Computed values

| Formula | System | Method | Mean O-Ru bond length to the surface [angstrom] | Mean Bader charge of the largest adsorbed fragment of a molecule [e] | Supercell dipole moment change from the uninhibited surface, positive when the positive end points to the vacuum [e Å] |
|---|---|---|---|---|---|
| clean (0001) surface of ruthenium | inhibitor layer of butanoic acid (bound by nPrCOOH → C4H7O2* + ½ H2), 1.57 nm² surface unit cell, packing density 0.6 molecules/nm² | r²SCAN+rVV10 | 2.08 | -0.60 | 0.45 |